First-principles data

r²SCAN+U gives NiAsO$_3$ (P$\bar{3}$1m, no. 162) (temperature: 300) (remark: without scattering by spins) a largest principal value of the r2SCAN+U BTE lattice thermal conductivity tensor at 300 K of 21.25 W/m-K, an average lattice thermal conductivity of the isotopically pure crystal at 300 K (BTE, r2SCAN+U) of 19.25 W/m-K, a lattice thermal conductivity along the a axis at 300 K from the Boltzmann transport equation with r2SCAN+U of 21.25 W/m-K, a r2SCAN+U phonon thermal conductivity in the b direction at 300 K from the Boltzmann transport equation of 21.25 W/m-K and a κ$_L$ along c at 300 K (r2SCAN+U, phonon BTE) of 14.74 W/m-K.
r²SCAN+U predicts that BiNiIO$_6$ (P312, no. 149) (temperature: 300) (remark: without scattering by spins) has a largest principal value of the r2SCAN+U BTE lattice thermal conductivity tensor at 300 K of 5.13 W/m-K, an average lattice thermal conductivity of the isotopically pure crystal at 300 K (BTE, r2SCAN+U) of 5.05 W/m-K, a lattice thermal conductivity along the a axis at 300 K from the Boltzmann transport equation with r2SCAN+U of 5.13 W/m-K, a r2SCAN+U phonon thermal conductivity in the b direction at 300 K from the Boltzmann transport equation of 5.13 W/m-K and a κ$_L$ along c at 300 K (r2SCAN+U, phonon BTE) of 4.83 W/m-K.
r²SCAN+U predicts that LaMoO3 (Pnma) (temperature: 300) (remark: without scattering by spins) has a largest principal value of the r2SCAN+U BTE lattice thermal conductivity tensor at 300 K of 5.42 W/m-K, an average lattice thermal conductivity of the isotopically pure crystal at 300 K (BTE, r2SCAN+U) of 5.30 W/m-K, a lattice thermal conductivity along the a axis at 300 K from the Boltzmann transport equation with r2SCAN+U of 5.30 W/m-K, a r2SCAN+U phonon thermal conductivity in the b direction at 300 K from the Boltzmann transport equation of 5.04 W/m-K and a κ$_L$ along c at 300 K (r2SCAN+U, phonon BTE) of 5.42 W/m-K.